Computed values

LDA gives triclinic C6H2B2Cl2O4 (P-1, #2) (pressure: 1 GPa) (remark: doubtful) an electron effective mass of 1.47 electron masses.
HSE06 gives CaZnGe (P63/mmc) a bulk modulus of 53 GPa.